formula & symmetry & system & method & calculated band gap [eV] & experiment \\
\hline
Al$_{3}$InP$_{2}$Sb$_{2}$ & Cm & +2% biaxial strain in the (001) plane & HSE06 & 1.59 & - \\
Co3Si & Fm-3m & - & HISS & 0.00 & Co3Si (phase not stated): band gap = 0 eV (metallic, no gap) \\
ZnGeN2 & I-42d & +0.5% biaxial strain in the (001) plane & PBE0 & 3.63 & unstrained ZnGeN2 (Pna21): band gap = 3.2 eV \\
GaMgPd$_{4}$Zn$_{2}$ & P4/mmm & - & BLYP & 0.00 & - \\